## Ir2PdLi3 (space group Cmmm)
DFT-LDA results
remark: doubtful: it includes the strain energy of another functional's geometry
ΔE_f: 0.05 eV atom⁻¹

## MgBe2S3 (space group Cc)
r2SCAN meta-GGA results
ΔE_f: -1.33 eV atom⁻¹

## CsLiSe (space group P-6m2)
r²SCAN+D3(BJ) results
remark: doubtful: it includes the strain energy of another functional's geometry
ΔE_f: -1.34 eV atom⁻¹

## SrSnBr6 (space group Fm-3m)
DFT (PBEsol) results
ΔE_f: -1.20 eV atom⁻¹

## In6GaP4As3 (space group R3m)
PET-OMat-S (machine-learned potential) results
ΔE_f: -0.24 eV atom⁻¹

## Sc4RuAg3 (space group P4/mmm)
HSE06 hybrid DFT results
ΔE_f: -0.44 eV atom⁻¹

## Cd4Pd2GaAl (space group P-6m2)
r2SCAN meta-GGA results
ΔE_f: -0.35 eV atom⁻¹

## Sr4PdPt3As4 (space group C2)
DFT (PBEsol) results
ΔE_f: -1.01 eV atom⁻¹

## SnNbGe2 (space group Pmc2_1)
r2SCAN meta-GGA results
ΔE_f: 0.05 eV atom⁻¹

## Cu2ZnAsS4 (space group I-42m)
rev-vdW-DF2 results
remark: doubtful: it includes the strain energy of another functional's geometry
ΔE_f: -0.37 eV atom⁻¹

## Cu3In2 (space group P-3m1)
HSE06 hybrid DFT results
remark: doubtful: it includes the strain energy of another functional's geometry
ΔE_f: -0.03 eV atom⁻¹

## MoCoAl5 (space group P4/mmm)
PET-OMat-S (machine-learned potential) results
ΔE_f: -0.27 eV atom⁻¹